{"compound": "ordered Sn₀.₄Ge₀.₆Se₀.₂Te₀.₈", "space_group": "R3m", "method": "r2SCAN", "calculated bandgap energy [eV]": 0.46}
{"compound": "VNbB₂", "space_group": "Amm2", "method": "r2SCAN", "intrinsic resistivity at 300 K [μΩ-cm]": 12.2}
{"compound": "ScKO₂", "space_group": "P6₃/mmc", "method": "HISS", "calculated bandgap energy [eV]": 6.36}
{"compound": "ordered Mg₀.₇₅Zn₀.₂₅Se", "space_group": "Cm", "method": "r2SCAN", "directionally averaged hole effective mass (harmonic mean) [m₀]": 0.516, "ω_max(Γ) of the simulation cell [1/cm]": 323.3}
{"compound": "ordered TiIn₀.₅Ga₀.₅", "space_group": "P4/mmm", "method": "WC", "min. optical phonon freq. at Γ (imag. as negative) [1/cm]": 104.0}
{"compound": "Ca₃PN₃", "space_group": "P4/mmm", "method": "HSEsol", "electronic DOS in a window of about ±0.2 eV centered on the Fermi energy [states/eV per atom]": 0.236, "modulus of rigidity (Hill average) [GPa]": 61.71, "modulus of elasticity (Hill average) [GPa]": 147.9, "elastic stiffness constant C11 [GPa]": 139.0, "elastic stiffness constant C12 [GPa]": 38.88, "elastic stiffness constant C13 [GPa]": 49.83}
{"compound": "CuRbCl₂", "space_group": "P4/nmm", "method": "PBEsol", "remark": "without LO-TO splitting", "highest-frequency Γ mode without LO–TO splitting [1/cm]": 261}
{"compound": "Al₅GaN₅As", "space_group": "Cm", "method": "PBEsol", "formation enthalpy [eV atom⁻¹]": -0.98}